{"compound": "Hf3TiS3Se5", "space_group": "Pm", "system": "sheet, 2 layers", "method": "rVV10", "remark": "doubtful: the gap is so narrow that the bands may be inverted", "electron effective mass [m_e]": 0.37}